DFT results

| Compound | Symmetry | Method | Modulus of rigidity (Hill average) [GPa] | E_VRH [GPa] | c11 [GPa] | c12 [GPa] | c44 [GPa] | experiment |
|---|---|---|---|---|---|---|---|---|
| delta-TaN | Fm-3m | PET-OMat-S (machine-learned potential) | 73.56 | 203.9 | 599.5 | 145.6 | 26.24 | TaN (hexagonal): Young's modulus 590 GPa |